WMoTe$_4$ (space group #12), two-dimensional structure, 1 layer
functional: DFT-LDA
calculated band-gap energy: 1.1 eV

NiSi2 (space group I4/mcm), (100) surface, 8.2 Å film
functional: r²SCAN
calculated band-gap energy: 0.0 eV

MoAl12 (space group Im-3), (001) surface, 11.3 Å film
functional: GGA-PBEsol
calculated band-gap energy: 0.0 eV

MgZnO2 (space group Cmmm)
functional: HSE06@PBE
calculated band-gap energy: 3.8 eV
measured: Mg0.5Zn0.5O (alloy): band gap = 4.5 eV (film)

spinel MgRh$_2$O$_4$ (space group #227)
functional: HSE
remark: doubtful: the step to a band edge, which was taken from another method's bands, may not hold here
calculated band-gap energy: 3.2 eV

CdHgTe$_2$(11-20) surface (space group #156), 6.9 Å film
functional: GGA-PBEsol
calculated band-gap energy: 1.5 eV

CSi3 (space group P3)
functional: HSE06@PBE
calculated band-gap energy: 0.9 eV

Li$_3$Al$_2$GaO$_6$(10-10) surface (space group #157), 13.9 Å film
functional: HSE06@PBE
calculated band-gap energy: 3.5 eV